DFT results

ZrTaNbVC4 (R3m), +2% biaxial strain in the (0001) plane by r2SCAN+D3(BJ)-ATM+SOC (remark: doubtful: it includes the strain energy of another functional's geometry) => E_strain 8.757 meV atom⁻¹
GeSi2 (P3m1, #156), -2.4% biaxial (11-20) strain at constant perpendicular cell length by GFN1-xTB (tight binding) => E_strain 16.90 meV atom⁻¹, mean in-plane normal stress in the tension-positive convention -5.250 GPa
GaAlAsSb (Pmm2, #25), (001) in-plane biaxial strain of -2% by SevenNet-0+D3(BJ) (machine-learned potential) => E_strain 4.313 meV atom⁻¹, mean in-plane normal stress in the tension-positive convention -1.372 GPa
Al2O3 (Pna21), +3% shear strain between [001] and [010] by PET-MAD-S 1.6 (machine-learned potential) => E_strain 2.887 meV atom⁻¹, τ_shear 3.367 GPa
In3AlN2Sb2 (Pmm2, #25), -1.6% [010] uniaxial strain by PET-MAD-S 1.6 (machine-learned potential) => E_strain 1.034 meV atom⁻¹, σ (uniaxial, tension positive) -0.930 GPa
ordered Ga0.75Al0.25N (P3m1, #156), (0001) in-plane biaxial strain of +2% by DFT-r2SCAN => E_strain 12.27 meV atom⁻¹, mean in-plane normal stress in the tension-positive convention 8.536 GPa
calcite LuBO3 (R-3c, #167), +2% biaxial (0001) strain at constant perpendicular cell length by CHGNet 0.3.0 (machine-learned potential) => E_strain 10.94 meV atom⁻¹, mean in-plane normal stress in the tension-positive convention 7.266 GPa
α-Sn, (001) in-plane biaxial strain of -1% by MACE-MPA-0 (machine-learned potential) => E_strain 0.949 meV atom⁻¹, mean in-plane normal stress in the tension-positive convention -0.428 GPa
SnHfSiO6 (P2, #3), +1% [010] uniaxial strain by PET-OMAD-S (machine-learned potential) => E_strain 0.235 meV atom⁻¹, σ (uniaxial, tension positive) 0.381 GPa
HfSnS4 (C2/m, #12), -2.4% [001] uniaxial strain by PBE+D3(BJ) => E_strain 4.146 meV atom⁻¹, σ (uniaxial, tension positive) -2.501 GPa
WMoSe2Te2 (P3m1, #156), (0001) in-plane biaxial strain of +0.75% by PET-MAD-S 1.6+D3(BJ) (machine-learned potential) => E_strain 1.331 meV atom⁻¹, mean in-plane normal stress in the tension-positive convention 1.230 GPa
BN, sheet, +1.5% biaxial strain in its plane by non-SCC DFTB+LJ (tight binding) => E_strain 13.77 meV atom⁻¹, average in-plane stress σ2D (+ tensile, − compressive) 5.097 N/m